r2SCAN predicts that the (100) facet of monoclinic Co3Ni2Si10 in C2/m (11.0 Å thick film) (remark: doubtful: it includes the strain energy of another functional's geometry) has a γ_surf of 1.96 J/m2. PBEsol gives the (110) facet of rock-salt CsCl in Fm-3m (14.6 Å thick film) a γ_surf of 0.20 J/m2. PET-OMat-S (machine-learned potential) predicts that the (110) facet of tetragonal MnFe2Co in P4mm (6.0 Å thick film) has a γ_surf of 2.45 J/m2. PET-MAD-S 1.6 (machine-learned potential) predicts that the (010) facet of monoclinic CdSb4 in P21/c (12.1 Å thick film) has a γ_surf of 0.42 J/m2. PBE gives the (100) facet of monoclinic WGeSi in C2/m (16.0 Å thick film) a γ_surf of 1.89 J/m2. PET-MAD-S 1.6 (machine-learned potential) gives the (111) facet of cubic CaF2 in Fm-3m (12.6 Å thick film) a γ_surf of 0.50 J/m2. When it is measured, the surface energy is 0.45 J/m² (fluorite, single crystal, (111) face, cleavage). LDA (VWN) predicts that the (0001) surface of hcp Ru in P63/mmc (12.7 Å film) (remark: doubtful: it includes the strain energy of another functional's geometry) has a γ_surf of 3.17 J/m2. r2SCAN+rVV10 predicts that the (10-10) facet of hexagonal Mn3Ir in P63/mmc (13.4 Å thick film) (remark: doubtful) has a γ_surf of 3.32 J/m2. TPSS predicts that the (110) facet of rock-salt RbH (16.8 Å thick film) (remark: doubtful: it includes the strain energy of another functional's geometry) has a γ_surf of 0.24 J/m2. PBE predicts that the (100) facet of tetragonal Pt2Si in I4/mmm (3.9 Å thick film) (remark: doubtful: it includes the strain energy of another functional's geometry) has a γ_surf of 1.45 J/m2. CHGNet 0.3.0 (machine-learned potential) gives the (001) facet of gamma-Ni (8.7 Å thick film) a γ_surf of 1.96 J/m2. Experiment gives Ni (Fm-3m) a mean surface energy of 2.28 J/m² (crystal-vapor). PBEsol predicts that the (11-20) facet of trigonal Cd2PI in P3m1 (8.7 Å thick film) has a γ_surf of 0.25 J/m2.